r2SCAN ΔSCF on r2SCAN+rVV10 geometries run on bare Mo(110), surface Mo atom (bonded to 10 Mo, and to C and Al of the adsorbate; 0.2 Å above the adsorbate-free surface's top heavy atom) beside the adsorbed product of the step AlHMe2 → AlMe2* + H*, coverage 0.89 per nm² (remark: its lab check passed, but had no case like this; the product may have lower forms) finished: Mo 3d5/2 BE (vs. E_F, one-point calibration to experiment) = 227.93 eV, Mo 3d5/2 CLS relative to the substrate component = 0.03 eV, initial-state Mo 3d5/2 chemical shift referenced to the substrate signal = 0.17 eV, final-state contribution to the Mo 3d5/2 core-level shift relative to the substrate peak = -0.14 eV